the gas-phase dissociative ionization e⁻ + B(allyl)Me2 → BMe2 + allyl⁺ + 2 e⁻ | PBE0-D3(BJ)//ωB97X-D3(BJ) (remark: not checked against measurements) | thermochemical onset at 0 K: 11.74 eV